First-principles data

Q: What does r2SCAN+rVV10 give for antipolar orthorhombic (Pbca) Hf0.5Zr0.5O2 with Be on 3.12% of the cation sites and compensating vacancies on 1.56% of the O sites (clamped to the polar phase's (001) plane at -2% biaxial strain, in its own lowest orientation, one quasi-random Zr16Hf15BeO63 cell)?
A: The effective coordination number of Be is 3.0, the mean bond length of Be is 1.573 Å, the effective coordination number of Hf is 6.7, the mean bond length of Hf is 2.128 Å, the effective coordination number of Zr is 6.7 and the mean bond length of Zr is 2.146 Å.